With HSE06 hybrid DFT, we obtain for the (010) surface of Y6BS5 (space group C2/m) (11.6 Å film) (remark: doubtful: it includes the strain energy of another functional's geometry) an E_surf of 1.00 J m-2.